Simulation summary

Task: estimate the r²SCAN result for a B2MoO6(100) slab (space group C2).
Answer: ionization energy 9.22 eV

Experiment gives Al4Sr (I4/mmm) a density of 2.948 g/cm³ (X-ray density).
Task: estimate the r²SCAN result for Al4Sr (space group I4/mmm).
Answer: density 2.92 g/cm³, energy above competing phases -68 meV/atom, cohesive energy 3.49 eV/atom and states at Fermi level 0.25 per eV per atom

Q: What does r²SCAN give for Al4Cs6O10 (space group Imm2)?
A: The formation energy is -2.37 eV per atom.

Q: What does r2SCAN+rVV10 give for ordered Mg0.75Zn0.25Sb2 (space group C222)?
A: The density is 5.16 g/cm³, the energy above competing phases is 43 meV/atom and the cohesive energy is 2.63 eV/atom.

Q: What does r2SCAN+rVV10 give for Be3CdSe4 (space group Pmn21)?
A: The bulk modulus is 73 GPa.

Q: What does r2SCAN, for one domain at 0 K give for O5Sc2Ti (space group Cmc21)?
A: The size of the longitudinal piezoelectric coefficient d along c is 0.0 pC/N.

Task: estimate the r2SCAN+rVV10 result for the (001) surface of Rb2BeSnTe4 (space group Fddd).
Answer: surface energy 0.15 J/m²

Q: What does r2SCAN+rVV10 give for the (411) surface of TlTe3 (space group Im-3m) (remark: perhaps lowered by a distortion)?
A: The surface energy is 0.25 J/m².